Computed values

LaPdSi [I41md], +2.25% uniaxial strain along [110] by r2SCAN meta-GGA → lattice constant a 4.313 Å, lattice constant c 14.58 Å, density 6.698 g/cm³, mean distance to the nearest neighbour 2.708 Å, shortest distance from La to its first shell of neighbours 3.204 Å, longest distance from La to its first shell of neighbours 3.349 Å